Computed values

crystal	system	theory	IAO charge on Ni [e]	avg. IAO charge per bound NH3 [e]	average IAO charge per water ligand [e]	IAO partial charge of the most positively charged hydrogen atom [e]	N_α − N_β on Ni
[Ni(NH3)2(H2O)4]³⁺ complex in water	octahedral, S = 1/2	ωB97M-V/SMD//B3LYP-D4 with no outer waters	1.53	0.41	0.16	0.457	0.94